DFT results

Task: estimate the HSE result for tin replacing bismuth (Sn_Bi) in bismuth tantalate (Pnc2) (1 in every 4 substituted).
Answer: lattice parameter a 5.445 angstrom, lattice parameter b 5.188 angstrom, unit cell dimension c 5.734 angstrom, average bond length at the dopant site (6 nearest neighbors) 2.255 angstrom and change in cell volume per atom -1.804 %

Task: estimate the r²SCAN result for YPd2Al3 (P6/mmm).
Answer: lattice parameter a 5.361 angstrom and unit cell dimension c 4.204 angstrom

Q: What does r2SCAN+D3(BJ) give for ThSe2Cl2 (C2/m)?
A: The lattice parameter a is 6.948 angstrom, the lattice parameter b is 13.35 angstrom and the unit cell dimension c is 6.839 angstrom.

Q: What does r²SCAN give for Nb5V (C2/m)?
A: The lattice parameter a is 10.29 angstrom, the lattice parameter b is 3.261 angstrom, the unit cell dimension c is 6.505 angstrom, the mass density is 8.261 g/cm^3, the average nearest-neighbor distance ⟨dNN⟩ is 2.784 angstrom and the lattice parameter β (conventional cell) is 108.3 degrees.

Q: What does r²SCAN give for copper replacing magnesium (Cu_Mg) (site 1 of 2) in Mg2ZrFeRh4 (P4/mmm) (1 in every 8 substituted)?
A: The lattice parameter a is 4.384 angstrom, the unit cell dimension c is 6.184 angstrom, the average bond length at the dopant site (8 nearest neighbors) is 2.626 angstrom and the change in cell volume per atom is -0.771 %.

Task: estimate the r²SCAN result for Pb substituting for As (site 2 of 3) in Sr2PtCu3As4 (P-4m2) (25% Pb).
Answer: lattice parameter a 4.403 angstrom, unit cell dimension c 10.41 angstrom, average bond length at the dopant site (4 nearest neighbors) 2.669 angstrom and change in cell volume per atom 6.614 %

Task: estimate the r²SCAN result for cadmium replacing palladium (Cd_Pd) in SrPdAs (P63/mmc) (1 in every 8 substituted).
Answer: lattice parameter a 4.327 angstrom, unit cell dimension c 8.904 angstrom, average bond length at the dopant site (3 nearest neighbors) 2.572 angstrom and change in cell volume per atom 1.371 %

Task: estimate the r²SCAN result for chromium replacing cadmium (Cr_Cd) in cadmium diarsenide (I4122) (1 in every 16 substituted).
Answer: lattice parameter a 8.037 angstrom, unit cell dimension c 4.695 angstrom, average bond length at the dopant site (4 nearest neighbors) 2.622 angstrom and change in cell volume per atom -0.620 %

Task: estimate the HSE result for Ba3InSe4Br (Fmmm).
Answer: lattice parameter a 12.37 angstrom, lattice parameter b 12.37 angstrom and unit cell dimension c 15.04 angstrom

Q: What does HSE give for NaBiZr2O6 (C2/m)?
A: The lattice parameter a is 11.21 angstrom, the lattice parameter b is 5.741 angstrom and the unit cell dimension c is 5.663 angstrom.

Task: estimate the r²SCAN result for scandium replacing tantalum (Sc_Ta) in TaRuNiCu (Pmmm) (1 in every 8 substituted).
Answer: lattice parameter a 3.528 angstrom, lattice parameter b 3.787 angstrom, unit cell dimension c 3.953 angstrom, average bond length at the dopant site (12 nearest neighbors) 2.688 angstrom and change in cell volume per atom 0.218 %

Q: What does r²SCAN give for zirconium replacing tantalum (Zr_Ta) (site 2 of 2) in TaNb3P4 (Cm) (1 in every 4 substituted)?
A: The lattice parameter a is 11.98 angstrom, the lattice parameter b is 3.342 angstrom, the unit cell dimension c is 13.39 angstrom, the average bond length at the dopant site (6 nearest neighbors) is 2.600 angstrom and the change in cell volume per atom is 1.162 %.

Task: estimate the r²SCAN result for PtAu (R-3m).
Answer: lattice parameter a 2.836 angstrom and unit cell dimension c 14.06 angstrom

Q: What does rVV10 give for aluminum replacing vanadium (Al_V) in 1T-vanadium disulfide (doped with 11.1% aluminum)?
A: The lattice parameter a is 3.285 angstrom, the unit cell dimension c is 5.755 angstrom, the average bond length at the dopant site (6 nearest neighbors) is 2.386 angstrom and the change in cell volume per atom is 1.492 %.

Q: What does GGA-PBEsol give for lead replacing chromium (Pb_Cr) (site 1 of 2) in MnCr2GeTe6 (R3) (1 in every 6 substituted)?
A: The lattice parameter a is 6.925 angstrom, the unit cell dimension c is 18.74 angstrom, the average bond length at the dopant site (6 nearest neighbors) is 3.157 angstrom and the change in cell volume per atom is 3.974 %.

Task: estimate the r²SCAN result for a nanosheet of Mo2SSe2Te.
Answer: lattice parameter a 3.342 angstrom, lattice parameter b 5.763 angstrom and out-of-plane distance between the outermost atoms 3.580 angstrom

Task: estimate the GGA-PBEsol result for Sn2HgBi2 (P-1).
Answer: lattice parameter a 4.621 angstrom, lattice parameter b 5.318 angstrom, unit cell dimension c 6.585 angstrom, mass density 10.06 g/cm^3, average nearest-neighbor distance ⟨dNN⟩ 3.068 angstrom and shortest interatomic distance 3.065 angstrom

Q: What does r²SCAN give for platinum replacing zinc (Pt_Zn) in kesterite copper zinc germanium sulfide (I-4) (1 in every 5 substituted)?
A: The lattice parameter a is 5.285 angstrom, the unit cell dimension c is 10.63 angstrom, the average bond length at the dopant site (4 nearest neighbors) is 2.360 angstrom and the change in cell volume per atom is 0.161 %.

Task: estimate the GGA-PBEsol result for Gd substituting for Sr in scheelite-type SrMoO4 (I41/a) (1 in 4).
Answer: lattice parameter a 5.329 angstrom, unit cell dimension c 11.65 angstrom, average bond length at the dopant site (8 nearest neighbors) 2.424 angstrom and change in cell volume per atom -4.002 %

Q: What does r²SCAN give for dicobalt germanide (P4/nmm)?
A: The lattice parameter a is 3.532 angstrom, the unit cell dimension c is 5.893 angstrom, the mass density is 8.607 g/cm^3, the average nearest-neighbor distance ⟨dNN⟩ is 2.373 angstrom and the shortest interatomic distance is 2.351 angstrom.
In the lab, Co2Ge (hexagonal, P63/mmc) shows a density of 8.91 g/cm³.

Q: What does r²SCAN give for TiCuAl2 (R-3m)?
A: The lattice parameter a is 2.834 angstrom and the unit cell dimension c is 52.17 angstrom.

Q: What does HSE give for H substituting for O (site 4 of 4) in Ba2ZnSi2O7 (C2/c) (1 in 14)?
A: The lattice parameter a is 8.591 angstrom, the lattice parameter b is 10.79 angstrom, the unit cell dimension c is 8.395 angstrom, the average distance from the dopant site to its nearest neighbor is 1.505 angstrom and the change in cell volume per atom is 2.455 %.

Q: What does r2SCAN+D3(BJ) give for Al substituting for Sn (site 4 of 4) in Sn4GeS4Se6 (P1) (1 in 8)?
A: The lattice parameter a is 3.651 angstrom, the lattice parameter b is 8.898 angstrom, the unit cell dimension c is 11.55 angstrom, the average bond length at the dopant site (6 nearest neighbors) is 2.542 angstrom and the change in cell volume per atom is -1.730 %.

Q: What does r²SCAN give for Ti6GeSi2 (P31m)?
A: The lattice parameter a is 6.901 angstrom and the unit cell dimension c is 3.459 angstrom.